AuIn3Mg3Pd2 (#189) was studied in r²SCAN, where its real part of the relative permittivity at 633 nm equals -14 and its Im(ε) at 633 nm equals 22.
Rh3SnSr3 (#63) was studied in r²SCAN, where its real part of the relative permittivity at 633 nm equals -0.91 and its Im(ε) at 633 nm equals 18.